Within BEEF-vdW, Al₄Co₆CuRu (I4mm, tetragonal) (remark: doubtful: the cell and its end members may not have kept one structure) is found to have a ΔE_mix vs. P4mm Co₃CuAl₂ and P4mm Co₃RuAl₂ of 15.72 meV atom⁻¹.